formula & space group & system & functional & remark & result \\
\hline
InGaZnO4 & P2/m & Mg on Zn's site, Ga and Zn ordered in rows, charge 0, atom: Zn with 5 O at 1.97 to 2.36 Å, 3.2 Å from the defect & r²SCAN & - & QTAIM atomic charge of Zn in the ground state 1.33 e; Zn Bader charge variation ΔQ with respect to the perfect lattice 0.00 e \\
hydroxylated (0001) surface of wurtzite ZnO with 5.6 bridging OH groups per nm² & - & surface Zn atom (bonded to 3 O, and to S of the adsorbate; 1.1 Å below the adsorbate-free surface's top heavy atom) beside reacted H2S (split into SH (on Zn) and H (on O)), areal coverage of 0.92 per square nanometer & r2SCAN on r2SCAN+rVV10 geometries & the slab has an unscreened polarization field; other products may be lower & atoms-in-molecules (AIM) charge on Zn in the ground state 1.18 e; Bader atomic charge q(Zn) in the core-hole final state, hole charge counted 1.73 e \\
extra zinc atom in a low-density model of amorphous SiO$_{2}$ & - & charge q = 0, average of all cells & r²SCAN & the glass is a bond-switching model & Bader atomic charge of Zn at the migration starting point 0.07 e; total spin magnetic moment at the initial NEB endpoint 0 Bohr magnetons; nearest-neighbor distance of Zn in the initial state of migration 3.62 angstrom; strain energy of the amorphous host at the initial state of the hop 0.00 eV \\
NiSi (nickel monosilicide) & Pnma & zinc diffusion by exchange with a vacancy, substitutional on the Si site, paired with a Si vacancy, b < a < c setting & r²SCAN & - & Q$_{B}$(Zn, TS) from Bader charge analysis 0.32 e; μ(Zn) at the transition state 0.0 Bohr magnetons; relaxation volume ΔV$_{rel}$ at the transition state 0.4 Å^3; shortest Zn-Ni interatomic distance at the saddle point 2.35 angstrom; shortest Zn-Si interatomic distance at the saddle point 2.51 angstrom \\
isolated Zn atom dissolved in borosilicate glass (B/Si = 4/15) & - & charge state q = 0, lowest-energy site per supercell, averaged over supercells & r²SCAN & the glass is a bond-switching model & Q$_{B}$(Zn) 0.08 e; total spin magnetic moment 0 Bohr magnetons \\
an extra Zn atom in organosilicate glass (SiCOH) with two methyl groups to three Si & - & charge 0, mean over cells & r²SCAN & the glass is a bond-switching model & Bader atomic charge of Zn at the migration starting point 0.25 e; total spin magnetic moment at the initial NEB endpoint 0 Bohr magnetons; nearest-neighbor distance of Zn in the initial state of migration 2.75 angstrom; strain energy of the amorphous host at the initial state of the hop 1.23 eV \\
rutile stannic oxide & - & nitrogen–zinc defect pair (NO–ZnSn), charge +3, atom: Zn with 4 O at 1.85 to 2.13 Å, part of the defect & r²SCAN & - & QTAIM atomic charge of Zn in the ground state 1.31 e \\
Zn single atom on pristine 1T-phase PtSe$_{2}$ monolayer, free-standing & - & at the relaxed adatom position & r2SCAN+rVV10 & - & Q$_{B}$(Zn) 0.49 e; μ_Zn (Hirshfeld) 0.00 Bohr magnetons; total spin magnetic moment 0 Bohr magnetons; shortest Zn-Se distance 2.55 angstrom \\
Zn/1H-WS$_{2}$ monolayer with one upper-face S monovacancy (one Zn atom, no substrate) & - & adsorption geometry, approach from the underside & r2SCAN+rVV10 & - & Q$_{B}$(Zn) 0.07 e; μ_Zn (Hirshfeld) 0.00 Bohr magnetons; total spin magnetic moment 0 Bohr magnetons; shortest Zn-S distance 3.35 angstrom \\
HfN (hafnium mononitride) & Fm-3m & zinc diffusion by exchange with a vacancy, substituting for N, as a complex with a vacant N site & r²SCAN & - & net atomic charge of Zn from Bader analysis, lowest-energy state -1.74 e; magnetic moment of Zn in the lowest-energy state 0.0 Bohr magnetons; relaxation volume in the lowest-energy state 12.1 Å^3; minimum Zn-Hf distance in the ground state 2.40 angstrom \\
α-cristobalite SiO$_{2}$ (101) with silanol number α$_{OH}$ = 4.9 nm⁻² (single silanols) & - & Zn atom (in C2H7HfO3Zn; bonded to 2 O and C) of the adsorbed product of the step Hf-O-H* + ZnEt2 → Hf-O-ZnEt* + C2H6 (earlier: HfCl4 binds at O-H and loses Cl as HCl, then H2O replaces the grafted group's Cl with OH, releasing HCl (three times)), areal coverage of 0.61 per square nanometer & r2SCAN on r2SCAN+rVV10 geometries & the product may have lower forms & atoms-in-molecules (AIM) charge on Zn in the ground state 0.98 e; Bader atomic charge q(Zn) in the core-hole final state, hole charge counted 1.55 e; ΔN$_{Bader}$ of the adsorbate (core-hole state minus ground state, overestimates charge transfer) 0.12 \\
one zinc atom on free-standing graphene with a six-atom hole (one ring) whose 6 rim atoms each carry one hydrogen atom & - & at the relaxed adatom position & r2SCAN+rVV10 & - & Q$_{B}$(Zn) 0.06 e; μ_Zn (Hirshfeld) 0.00 Bohr magnetons; total spin magnetic moment 0 Bohr magnetons; shortest Zn-H distance 3.06 angstrom; shortest Zn-C distance 3.67 angstrom \\
TiAl3 & I4/mmm & Zn on Ti's site & r²SCAN & - & net Bader charge of zinc -0.47 e; magnetic moment on the Zn atom 0.0 Bohr magnetons; relaxation volume 1.1 Å^3; minimum Zn-Al distance 2.71 angstrom \\
single interstitial Zn atom in a-In$_{2}$O$_{3}$ & - & charge q = +2, average of all cells & r²SCAN & a learned potential made the glass & Bader charge of Zn at the highest-energy point of the migration path 1.27 e; net spin moment at the migration saddle point 0 Bohr magnetons; closest-atom distance from Zn in the transition-state configuration for migration 1.90 angstrom; distortion energy of the amorphous matrix at the saddle point for migration 3.82 eV \\
Zn adatom on a free-standing 1H-MoS$_{2}$ monolayer with a V_S2 column vacancy (top and bottom S of the same column missing) & - & at the relaxed adatom position & r2SCAN+rVV10 & - & Q$_{B}$(Zn) 0.36 e; μ_Zn (Hirshfeld) 0.16 Bohr magnetons; total spin magnetic moment 2 Bohr magnetons; shortest Zn-Mo distance 2.60 angstrom \\
interstitial Zn atom in hydrogenated amorphous carbon (a-C:H) containing 36 at.% H & - & charge q = 0, average of all cells & r²SCAN & the glass is a bond-switching model & Bader charge of Zn at the highest-energy point of the migration path 0.23 e; net spin moment at the migration saddle point 0 Bohr magnetons; closest-atom distance from Zn in the transition-state configuration for migration 2.07 angstrom; distortion energy of the amorphous matrix at the saddle point for migration 0.44 eV \\